[HSE06] trigonal Ba3OS2 (P-3m1, no. 164): theoretical band gap = 3.11 eV